Simulation summary

[HSE] YSiGe (P6_3/mmc) (remark: doubtful: it includes the strain energy of another functional's geometry): ΔE relative to the P6/mmm configuration = 5.572 meV per atom
[TM] MgSiB4 (Pmmm) (remark: doubtful: it includes the strain energy of another functional's geometry): ΔE relative to the P6/mmm configuration = 5.838 meV per atom
[r²SCAN] TaNbB4 (Pmmm): ΔE relative to the P6/mmm configuration = 0.219 meV per atom